Simulation summary

At the rev-vdW-DF2 level, Zn5Se4Te (C2/m, monoclinic) (remark: doubtful: it includes the strain energy of another functional's geometry) shows a formation energy per atom of -0.38 eV atom⁻¹.
At the r2SCAN+D3(BJ)-ATM level, BaZrS3 (R-3c) shows a formation energy per atom of -2.22 eV atom⁻¹.